First-principles data

r2SCAN+rVV10 predicts that Li₂LaBiSe₄ (space group P2/m) has an effective electron mass in the b direction of 0.20 m_0, an effective mass of electrons at an angle of 2° to the crystallographic c axis of 0.40 m_0 and an electron effective mass at 2° from the normal to the bc plane of 1.6 m_0. r2SCAN+U gives Zn₂Mn₃O₈ (space group Pmn2₁) an effective electron mass in the c direction of 1.5 m_0, an electron effective mass along [100] of 1.6 m_0 and an effective electron mass in the b direction of 2.6 m_0. r2SCAN+U gives AgV₂(P₂O₇)₂ (space group P-1) a m_e* at 3° from a of 3.5 m_0 and an electron effective mass at 12° from [011] of 17 m_0. DFT (r2SCAN) predicts that KF4 (space group P4/mbm) has an effective mass of conduction electrons within the a–b plane of 5.2 m_0 and an effective electron mass in the c direction of 0.79 m_0. DFT (r2SCAN) gives Ca₁₀AlTi₈TaSi₁₀O₅₀ (space group P-1) an effective mass of electrons at an angle of 4° to the crystallographic b axis of 0.77 m_0 and an electron effective mass at 9° from the normal to the bc plane of 9.7 m_0. DFT (r2SCAN) predicts that Al₂AsS₄ (space group P4/nnc) has an effective mass of conduction electrons within the a–b plane of 2.1 m_0 and an effective electron mass in the c direction of 8.3 m_0. r2SCAN+rVV10 predicts that SnGe₂As₃ (space group C2/m) has an electron effective mass at 12° from the normal to the bc plane of 0.082 m_0, an effective electron mass in the b direction of 0.10 m_0 and an effective mass of electrons at an angle of 12° to the crystallographic c axis of 0.24 m_0. r2SCAN+rVV10 predicts that Tm₂S₂ICl (space group Pmm2) has an electron effective mass along [100] of 0.39 m_0, an effective electron mass in the c direction of 0.85 m_0 and an effective electron mass in the b direction of 1.6 m_0. r2SCAN+rVV10 predicts that LaBiSe3 (space group Cmcm) has an electron effective mass along [100] of 0.38 m_0, an effective electron mass in the b direction of 0.68 m_0 and an effective electron mass in the c direction of 2.9 m_0. DFT (r2SCAN) predicts that LiCr₅Se₈ (space group Cm) has an electron effective mass at 23° from [101] of 1.2 m_0, an effective electron mass in the b direction of 1.5 m_0 and an electron effective mass at 16° from [10−1] of 5.2 m_0. DFT (r2SCAN) predicts that PbMgHgF₆ (space group P-31c) has an effective mass of conduction electrons within the a–b plane of 0.80 m_0 and an effective electron mass in the c direction of 1.2 m_0. DFT (r2SCAN) gives Pb₂IF₃ (space group Cmcm) an electron effective mass along [100] of 0.42 m_0, an effective electron mass in the c direction of 0.43 m_0 and an effective electron mass in the b direction of 0.59 m_0. r2SCAN+rVV10 predicts that K₂BeGeSe₄ (space group I-4) has an effective mass of conduction electrons within the a–b plane of 3.8 m_0 and an effective electron mass in the c direction of 1.3 m_0. r2SCAN+rVV10 predicts that AlC3NH8Cl2 (space group P-1) has an electron effective mass at 26° from [110] of 0.75 m_0, an electron effective mass at 12° from [1−10] of 0.85 m_0 and an effective mass of electrons at an angle of 2° to the crystallographic c axis of 3.8 m_0. DFT (r2SCAN) gives NaLi4Cl5 (space group C2/m) an effective mass of electrons at an angle of 12° to the crystallographic c axis of 0.47 m_0 and an effective mass of electrons in the plane perpendicular to that direction of 0.48 m_0. r2SCAN+rVV10 gives Cu2PuBr8 (space group C2/m) an electron effective mass at 15° from the normal to the bc plane of 4.0 m_0 and an effective mass of electrons at an angle of 15° to the crystallographic c axis of 8.7 m_0. r2SCAN+rVV10 predicts that C28H34N4 (space group P-1) has an electron effective mass at 16° from [01−1] of 4.1 m_0, a m_e* at 9° from a of 5.5 m_0 and an electron effective mass at 9° from [011] of 23 m_0. r2SCAN+rVV10 predicts that Cd₂SiS₄ (space group I-42m) has an effective mass of conduction electrons within the a–b plane of 0.24 m_0 and an effective electron mass in the c direction of 0.34 m_0. r2SCAN+rVV10 predicts that C₁₁H₈Cl₄N₃ORe (space group P-1) has an effective mass of electrons at an angle of 14° to the crystallographic c axis of 3.5 m_0, an electron effective mass at 14° from the normal to the ac plane of 6.8 m_0 and a m_e* at 12° from a of 23 m_0. DFT (r2SCAN) gives CaGaO(BO3) (space group Ccc2) an effective electron mass in the c direction of 0.47 m_0, an effective electron mass in the b direction of 0.55 m_0 and an electron effective mass along [100] of 0.56 m_0. r2SCAN+rVV10 predicts that Ag₂HfTe₃ (space group P2₁/m) has an effective electron mass in the b direction of 0.19 m_0, an effective mass of electrons at an angle of 2° to the crystallographic c axis of 1.0 m_0 and an electron effective mass at 2° from the normal to the bc plane of 11 m_0. DFT (r2SCAN) predicts that NaTcF₅ (space group C2/c) has an effective electron mass in the c direction of 0.57 m_0 and an effective electron mass in the b direction of 36 m_0. DFT (r2SCAN) predicts that NaAm₃Ti₂Sb₂O₁₄ (space group C2/m) has an electron effective mass at 21° from [101] of 6.0 m_0, an effective electron mass in the b direction of 7.7 m_0 and an electron effective mass at 14° from [10−1] of 8.7 m_0. DFT (r2SCAN) predicts that Sc₆TeO₁₂ (space group R-3) has an effective mass of conduction electrons within the a–b plane of 1.9 m_0 and an effective electron mass in the c direction of 6.7 m_0.